{"compound": "monoclinic (P21/c) Hf0.5Zr0.5O2 with S on 6.25% of the anion sites", "system": "stress-free, Hf₁₆Zr₁₆O₆₀S₄ SQS supercell, one configuration", "method": "r2SCAN+rVV10", "monoclinic angle [degrees]": 98.6, "V/N_cation [Å^3]": 35.25}
{"compound": "(La, Nb) co-doped monoclinic HfO₂ (P21/c) with 12.5% La and 12.5% Nb on the cation sites", "system": "stress-free, Hf₂₄La₄Nb₄O₆₄ SQS supercell, one configuration", "method": "r2SCAN+rVV10", "monoclinic angle [degrees]": 98.8, "V/N_cation [Å^3]": 35.80}
{"compound": "monoclinic (P21/c) ZrO2 with Al on 3.12% of the cation sites, Sc on 3.12% of the cation sites and compensating vacancies on 1.56% of the O sites", "system": "stress-free, one quasi-random Zr30AlScO63 cell", "method": "r2SCAN+rVV10", "monoclinic angle [degrees]": 99.5, "V/N_cation [Å^3]": 34.79}
{"compound": "monoclinic (P21/c) ZrO2 with In on 6.25% of the cation sites and compensating vacancies on 1.56% of the O sites", "system": "clamped to the polar phase's (001) plane at -2% biaxial strain, in its own lowest orientation, one quasi-random Zr30In2O63 cell", "method": "r2SCAN+rVV10", "monoclinic angle [degrees]": 97.8, "V/N_cation [Å^3]": 34.17, "mean in-plane stress (tensile positive) [GPa]": -9.0}
{"compound": "monoclinic (P21/c) Hf0.5Zr0.5O2 with Al on 18.8% of the cation sites and compensating vacancies on 4.69% of the O sites", "system": "stress-free, one quasi-random Hf13Zr13Al6O61 cell", "method": "r2SCAN+rVV10", "monoclinic angle [degrees]": 97.6, "V/N_cation [Å^3]": 33.27}
{"compound": "Mg-substituted m-phase HfO₂ (P21/c) with a Mg cation fraction of 3.12% and a compensating O-vacancy fraction of 1.56%", "system": "in-plane lattice fixed to the polar phase's (001) plane at -1% biaxial strain, most stable orientation of this phase, one Hf₃₁MgO₆₃ special quasirandom structure", "method": "r2SCAN+rVV10", "monoclinic angle [degrees]": 98.4, "V/N_cation [Å^3]": 33.58, "mean in-plane stress (tensile positive) [GPa]": -5.4}
{"compound": "titanium-doped HfO₂, monoclinic P21/c polymorph, 25% cation-site doping", "system": "stress-free, Hf₂₄Ti₈O₆₄ SQS supercell, one configuration", "method": "r2SCAN+rVV10", "monoclinic angle [degrees]": 99.3, "V/N_cation [Å^3]": 33.04}
{"compound": "Hf₀.₅Zr₀.₅O₂:La,Ti (P21/c monoclinic), La on 12.5% and Ti on 6.25% of cation sites, compensating vacancies on 3.12% of O sites", "system": "stress-free, Hf₁₃Zr₁₃La₄Ti₂O₆₂ SQS supercell, one configuration", "method": "r2SCAN+rVV10", "monoclinic angle [degrees]": 98.2, "V/N_cation [Å^3]": 35.58}
{"compound": "tin-doped Hf₀.₅Zr₀.₅O₂, monoclinic P21/c polymorph, 6.25% cation-site doping", "system": "in-plane lattice fixed to the polar phase's (001) plane at +2% biaxial strain, most stable orientation of this phase, one Hf₁₅Zr₁₅Sn₂O₆₄ special quasirandom structure", "method": "r2SCAN+rVV10", "monoclinic angle [degrees]": 99.3, "V/N_cation [Å^3]": 34.85, "mean in-plane stress (tensile positive) [GPa]": 0.0}
{"compound": "zirconium-substituted P21/c HfO₂ (25% of cation sites) with the dopants filling adjacent cation planes in turn, the planes stacked along the polar phase's b axis", "system": "Hf₂₄Zr₈O₆₄ cell at its equilibrium lattice parameters", "method": "r2SCAN+rVV10", "monoclinic angle [degrees]": 99.2, "V/N_cation [Å^3]": 34.44}
{"compound": "HfO₂:Y,Si (P21/c monoclinic), Y on 12.5% and Si on 6.25% of cation sites, compensating vacancies on 3.12% of O sites", "system": "stress-free, Hf₂₆Y₄Si₂O₆₂ SQS supercell, one configuration", "method": "r2SCAN+rVV10", "monoclinic angle [degrees]": 100.4, "V/N_cation [Å^3]": 34.85}
{"compound": "monoclinic (P21/c) HfO2 with Tb on 12.5% of the cation sites and compensating vacancies on 3.12% of the O sites", "system": "stress-free, one quasi-random Hf28Tb4O62 cell", "method": "r2SCAN+rVV10", "monoclinic angle [degrees]": 98.9, "V/N_cation [Å^3]": 35.06}
{"compound": "monoclinic (P21/c) HfO2 with Y on 12.5% of the cation sites and compensating vacancies on 3.12% of the O sites, with the dopants filling adjacent cation planes in turn, normal to the polar phase's a axis", "system": "Hf₂₈Y₄O₆₂ cell at its equilibrium lattice parameters", "method": "r2SCAN+rVV10", "monoclinic angle [degrees]": 98.9, "V/N_cation [Å^3]": 35.00}
{"compound": "monoclinic (P21/c) ZrO2 with Gd on 12.5% of the cation sites, Ge on 6.25% of the cation sites and compensating vacancies on 3.12% of the O sites", "system": "stress-free, one quasi-random Zr26Gd4Ge2O62 cell", "method": "r2SCAN+rVV10", "monoclinic angle [degrees]": 98.0, "V/N_cation [Å^3]": 35.69}
{"compound": "monoclinic (P21/c) Hf0.5Zr0.5O2 with Y on 6.25% of the cation sites, Ce on 3.12% of the cation sites and compensating vacancies on 1.56% of the O sites", "system": "stress-free, one quasi-random Zr15Hf14Y2CeO63 cell", "method": "r2SCAN+rVV10", "monoclinic angle [degrees]": 99.2, "V/N_cation [Å^3]": 35.35}
{"compound": "titanium-doped ZrO₂, monoclinic P21/c polymorph, 6.25% cation-site doping", "system": "in-plane lattice fixed to the polar phase's (001) plane at -1% biaxial strain, most stable orientation of this phase, one Zr₃₀Ti₂O₆₄ special quasirandom structure", "method": "r2SCAN+rVV10", "monoclinic angle [degrees]": 98.2, "V/N_cation [Å^3]": 34.07, "mean in-plane stress (tensile positive) [GPa]": -4.5}
{"compound": "monoclinic (P21/c) HfO2 with Cr on 12.5% of the cation sites and compensating vacancies on 3.12% of the O sites", "system": "stress-free, one quasi-random Hf28Cr4O62 cell", "method": "r2SCAN+rVV10", "monoclinic angle [degrees]": 99.1, "V/N_cation [Å^3]": 33.89, "total spin magnetic moment per cell, from a ferromagnetic starting configuration [μB]": 12}
{"compound": "Co-substituted m-phase HfO₂ (P21/c) with a Co cation fraction of 3.12% and a compensating O-vacancy fraction of 1.56%", "system": "stress-free, Hf₃₁CoO₆₃ SQS supercell, one configuration", "method": "r2SCAN+rVV10", "monoclinic angle [degrees]": 99.4, "V/N_cation [Å^3]": 34.21, "total spin magnetic moment per cell, from a ferromagnetic starting configuration [μB]": 3}
{"compound": "P21/c HfO₂ co-doped with 6.25% Y on the cation sublattice and 3.12% F on the anion sublattice", "system": "stress-free, Hf₃₀Y₂O₆₂F₂ SQS supercell, one configuration", "method": "r2SCAN+rVV10", "monoclinic angle [degrees]": 99.2, "V/N_cation [Å^3]": 34.70}
{"compound": "ZrO₂:Al,Ti (P21/c monoclinic), Al on 12.5% and Ti on 6.25% of cation sites, compensating vacancies on 3.12% of O sites", "system": "stress-free, Zr₂₆Al₄Ti₂O₆₂ SQS supercell, one configuration", "method": "r2SCAN+rVV10", "monoclinic angle [degrees]": 99.3, "V/N_cation [Å^3]": 34.23}
{"compound": "vacancy-compensated P21/c HfO₂ with 6.25 cation% Y and 1.56% of the O sites empty (dopants filling adjacent cation layers in sequence, layer normal along c of the polar phase)", "system": "Hf₃₀Y₂O₆₃ cell at its equilibrium lattice parameters", "method": "r2SCAN+rVV10", "monoclinic angle [degrees]": 99.5, "V/N_cation [Å^3]": 34.67}
{"compound": "(In, Nb) co-doped monoclinic HfO₂ (P21/c) with 3.12% In and 3.12% Nb on the cation sites", "system": "stress-free, Hf₃₀InNbO₆₄ SQS supercell, one configuration", "method": "r2SCAN+rVV10", "monoclinic angle [degrees]": 99.2, "V/N_cation [Å^3]": 34.23}
{"compound": "P21/c monoclinic phase of ZrO₂ with N dopants at 3.12% of anion sites and charge-neutralizing O vacancies at 1.56% of sites", "system": "Zr₃₂O₆₁N₂ cell at its equilibrium lattice parameters", "method": "r2SCAN+rVV10", "monoclinic angle [degrees]": 99.3, "V/N_cation [Å^3]": 35.17}
{"compound": "germanium-doped Hf₀.₅Zr₀.₅O₂, monoclinic P21/c polymorph, 18.8% cation-site doping", "system": "stress-free, Hf₁₃Zr₁₃Ge₆O₆₄ SQS supercell, one configuration", "method": "r2SCAN+rVV10", "remark": "the monoclinic phase is strongly distorted", "monoclinic angle [degrees]": 97.2, "V/N_cation [Å^3]": 34.01}